bare C54-phase TiSi₂(001), tetrakis(dimethylamido)hafnium adsorbed on a full inhibitor layer of acetylacetone (enol) (bound by Hacac → C5H7O2* + H*; 2.6 per nm²), less one molecule per cell,, 1.57 nm² cell; r2SCAN+rVV10 (remark: the slab has a lower form); shortest distance from the molecule's Hf to the surface's Si 2.95 Å; shortest distance from the molecule's N to the surface's Ti 2.16 Å; height of the precursor's Hf above the undisturbed layer's top heavy atom -1.2 Å; net Bader charge of the adsorbed molecule -0.12 e
beta-silicon carbide, sulfur atom occupying a carbon lattice site (S_C); r2SCAN; unpaired electrons (charge +2) 0.0; unpaired electrons (charge +1) 1; local moment on the S atom (charge +1, in its PAW sphere) 0.01 μB